DFT results

DD-PBE0 on HSE06 geometries gives Sb on N's site in wurtzite GaN (P63mc) (charge +2, spin 1, about C1 symmetry, nucleus: Ga with 3 N at 1.89 to 1.92 Å and 1 Sb at 2.47 Å, 2.47 Å from the atom with the most spin) (remark: the ground state is unsure) a quadrupole coupling eQVzz/h of ⁶⁹Ga of 45.0 MHz and a net spin on the atom (in its Voronoi cell) of 0.067 electrons.
r2SCAN gives a Ga atom (with a share of the trapped electrons; neighbours O at 1.89, 1.92, 1.95 and 1.96 Å; nearest metal In at 2.62 Å; 1.95 Å from the defect) at an O vacancy (charge 0; the missing O was bonded to 2 In and 2 Ga; nearest metals In at 1.6 Å, Ga at 2.0 Å, Ga at 2.4 Å, In at 2.6 Å and Zn at 2.9 Å) in amorphous InGaZnO4 (remark: not checked against measurements; a learned potential made the glass; with the core hole its sign may differ) an initial-state Ga 1s binding-energy shift (relative to its element's mean in the defect-free film) of 0.28 eV and an initial-state Ga 1s binding-energy shift (relative to the same atom without the defect) of 0.39 eV.
B3LYP-D4/C-PCM gives the first transition state in the aqueous oxidation of the Ge-Ge bond of GeH(GeH3)F-GeH3 (a cluster model of germanium) by peracetic acid (3 further explicit waters, etchant at 1 mol/L, multistep oxidation; at this point: Ge-O forms and 2 H transfers) a Ge-Ge distance (bond to the leaving group) of 2.438 Å, a magnitude of the imaginary frequency of 515 cm-1, a Ge-O distance (forming bond) of 2.284 Å and an angle between the forming bond and the bond to the leaving group of 87 degrees.
HSE06 predicts that near-interfacial oxygen vacancy in the HfO2/Si(001) system (bottom Si(001)/a-HfO2 interface #2, 2.6 Å into the a-HfO2, site bonded to 3 Hf) (remark: one site in one model; a lower structure may be missing; this method missed its lab check) has an effective correlation energy U (charge +1) of 0.27 eV.
PBEsol + SOC + Landauer transport gives the (201)[010] symmetric tilt grain boundary in C11b WSi2 (remark: the same calculation in r2SCAN missed its lab check on pure metals' clean boundaries; a lower structure may exist; sensitive to the cell, as the crystal has few channels) a specific resistance of 5.83 fΩ m², a mean electron reflection probability of 44.9 % and a Landauer conductance per area of 0.07699 ×10¹⁵ S/m².
rev-vdW-DF2 predicts that H out-diffusion at the Al/Ni-terminated NiAl(110) surface (1.4 × 10¹⁴ H atoms/cm², migration from the most favorable site 2.15–4.3 Å deep to the most favorable one no deeper than 2.15 Å) (remark: not checked against measurements) has an overall barrier (without zero-point energy) of 0.41 eV, a zero-point correction to the barrier of 0.01 eV and a rate prefactor (300 °C) of 7.5e+12 s⁻¹.
rev-vdW-DF2//r2SCAN+rVV10 gives the etch step *OH + *OH → *O + H2O(g) (H2O forming from OH and a neighbouring OH; once the site has reacted with 2 HCl) on clean (10-10) facet of wurtzite-structure ZnO (periodic surface cell, 1.34 nm² in area) (remark: not checked against measurements; a better way to the gas may need less; the initial surface may have a lower form) an overall barrier (largest rise from any state to a later one, desorption included) of 2.14 eV.
harmonic transition-state theory on rev-vdW-DF2 predicts that TiCl4* → TiCl3* + Cl* on the Si/Ti-terminated C54-TiSi2(131) surface (lattice parameters a < b < c) (remark: this method missed its lab check on barriers; the saddle has no imaginary mode on a rigid slab; it probably has a faster way to split) has a log10 of the forward rate constant in s⁻¹ (200 °C) of 11.3, a log10 of the forward rate constant in s⁻¹ (300 °C) of 11.6, a log10 of the forward rate constant in s⁻¹ (400 °C) of 11.7, a log10 of the backward rate constant in s⁻¹ (300 °C, per site at unit coverages) of 1.8 and a log10 of the reaction probability per collision from the gas (300 °C) of 0.0.